r2SCAN predicts that Al-site Zn (Zn<sub>Al</sub>) (site 2 of 3) in ScGa<sub>3</sub>Al<sub>3</sub>N<sub>7</sub> (Cm) (1 in 9) has a ΔE<sub>sub</sub> of 4.60 eV.
PBEsol gives Sn substituting for Zr (site 1 of 2) in BaSr3Zr4O12 (Pm) (1 in 8) a ΔE<sub>sub</sub> of 5.13 eV.
r2SCAN gives O-site Cl (Cl<sub>O</sub>) in a sheet of nickel(IV) oxide (1 in 24) a ΔE<sub>sub</sub> of 0.99 eV.
HSE06 predicts that Zn-site In (In<sub>Zn</sub>) in Zn<sub>2</sub>MnPN<sub>4</sub> (Fmm2) (1 in 8) (remark: doubtful: it includes the strain energy of another functional's geometry) has a ΔE<sub>sub</sub> of 0.42 eV.
LDA predicts that Y substituting for Sr in SrBi2O4 (C2/m) (1 in 4) (remark: doubtful: it includes the strain energy of another functional's geometry) has a ΔE<sub>sub</sub> of -1.21 eV.
r²SCAN+D3(BJ) gives Ag substituting for Mg in geikielite (MgTiO3) (R-3) (1 in 8) a ΔE<sub>sub</sub> of 7.04 eV.
r2SCAN predicts that Sb-site Si (Si<sub>Sb</sub>) (site 7 of 8) in In<sub>3</sub>AlSb<sub>4</sub> (Cm) (1 in 16) has a ΔE<sub>sub</sub> of 1.21 eV.
SevenNet-l3i5 (machine-learned potential) predicts that Zr-site Sc (Sc<sub>Zr</sub>) in ZrNbCo<sub>4</sub> (F-43m) (1 in 4) has a ΔE<sub>sub</sub> of 0.10 eV.
PBEsol predicts that O-site Cl (Cl<sub>O</sub>) (site 4 of 4) in SrCaSn<sub>2</sub>O<sub>6</sub> (Pmn2<sub>1</sub>) (1 in 24) has a ΔE<sub>sub</sub> of 3.57 eV.
PBEsol predicts that a sodium dopant on a cobalt site in PdCoO2 delafossite (substituted fraction x = 1/7) has a ΔE<sub>sub</sub> of 0.83 eV.
MS1 gives Ti-site Nb (Nb<sub>Ti</sub>) in TiPd<sub>6</sub>In (P4/mmm) (1 in 4) (remark: doubtful: it includes the strain energy of another functional's geometry) a ΔE<sub>sub</sub> of 0.64 eV.
PBEsol gives Ti-site Al (Al<sub>Ti</sub>) in titanium disulphide (I4<sub>1</sub>/amd) (1 in 8) a ΔE<sub>sub</sub> of 2.09 eV.
LDA predicts that O-site N (N<sub>O</sub>) in lanthanum titanium trioxide (R-3c) (1 in 18) (remark: doubtful: it includes the strain energy of another functional's geometry) has a ΔE<sub>sub</sub> of 1.96 eV.
PBEsol predicts that Pd-site Li (Li<sub>Pd</sub>) in PdCu<sub>2</sub>Sn<sub>2</sub> (P-6m2) (1 in 6) has a ΔE<sub>sub</sub> of 0.45 eV.
vdW-DF2 predicts that Cu-site Se (Se<sub>Cu</sub>) (site 2 of 2) in kesterite-type CZGeS (1 in 8) (remark: doubtful: it includes the strain energy of another functional's geometry) has a ΔE<sub>sub</sub> of 2.72 eV.
HSE06 gives Ni-site Pt (Pt<sub>Ni</sub>) in nickel monogermanide (P4/nmm) (1 in 16) a ΔE<sub>sub</sub> of -0.37 eV.
r2SCAN predicts that Sn-site Ge (Ge<sub>Sn</sub>) in Sr<sub>2</sub>SnF<sub>8</sub> (C2/m) (1 in 4) has a ΔE<sub>sub</sub> of 0.24 eV.
rVV10 predicts that N substituting for Te in V2Te (P4/nmm) (1 in 8) has a ΔE<sub>sub</sub> of -1.45 eV.
LDA predicts that Al-site Zn (Zn<sub>Al</sub>) (next to 2 Ag and 10 Al) in AgAl<sub>7</sub> (Fm-3m) (1 in 28) (remark: doubtful: it includes the strain energy of another functional's geometry) has a ΔE<sub>sub</sub> of 0.15 eV.
SevenNet-0 (machine-learned potential) predicts that Zn-site Ga (Ga<sub>Zn</sub>) in Zn<sub>2</sub>HfO<sub>4</sub> (C2/m) (1 in 10) has a ΔE<sub>sub</sub> of 0.11 eV.
PBEsol gives Sc substituting for Cd in chalcopyrite CdGeAs2 (I-42d) (1 in 10) a ΔE<sub>sub</sub> of -0.64 eV.
HSE06 gives Ti-site Hf (Hf<sub>Ti</sub>) (site 1 of 3) in Ti<sub>5</sub>Ta<sub>3</sub>C<sub>4</sub> (R3m) (1 in 20) a ΔE<sub>sub</sub> of 0.27 eV.
SevenNet-0 (machine-learned potential) gives S-site Te (Te<sub>S</sub>) (site 2 of 2) in Y<sub>4</sub>AgSeS<sub>2</sub> (P2/m) (1 in 8) a ΔE<sub>sub</sub> of 1.44 eV.
HSE06 predicts that S-site Si (Si<sub>S</sub>) in gallium monosulfide (R-3m) (1 in 14) (remark: doubtful: it includes the strain energy of another functional's geometry) has a ΔE<sub>sub</sub> of 3.50 eV.
SevenNet-l3i5 (machine-learned potential) gives Ti-site Ta (Ta<sub>Ti</sub>) in TiNb<sub>2</sub>Mo<sub>5</sub> (I4/mmm) (1 in 4) a ΔE<sub>sub</sub> of 0.24 eV.
r2SCAN predicts that Mn-site Mo (Mo<sub>Mn</sub>) in MnCo<sub>2</sub>Al (Fm-3m) (1 in 8) has a ΔE<sub>sub</sub> of -0.07 eV.
PBEsol gives O-site As (As<sub>O</sub>) (2-fold site) in magnesium metavanadate (C2/m) (1 in 36) (remark: doubtful: this method may have relaxed the cell to another structure than the given one) a ΔE<sub>sub</sub> of 5.80 eV.
MS1 predicts that Sn-site Bi (Bi<sub>Sn</sub>) (next to 3 Ge and 1 Si) in Si<sub>2</sub>GeSn (P3m1) (1 in 12) (remark: doubtful: it includes the strain energy of another functional's geometry) has a ΔE<sub>sub</sub> of 1.11 eV.
r2SCAN gives Ge-site Bi (Bi<sub>Ge</sub>) in Sc<sub>3</sub>GeS<sub>2</sub> (P-3m1) (1 in 4) a ΔE<sub>sub</sub> of 0.80 eV.
r2SCAN gives Pt-site Ag (Ag<sub>Pt</sub>) (next to 4 Co, 4 Ni and 4 Pt) in CoPt<sub>2</sub>Ni<sub>2</sub> (I4mm) (1 in 10) a ΔE<sub>sub</sub> of 1.02 eV.
r2SCAN predicts that vanadium-site Co (Co<sub>V</sub>) in VNbO<sub>4</sub> (Pmma) (1 in 4) has a ΔE<sub>sub</sub> of 3.29 eV.
PBEsol gives Rh substituting for Co in Ru2Ir9Co (P4/mmm) (1 in 4) a ΔE<sub>sub</sub> of -0.18 eV.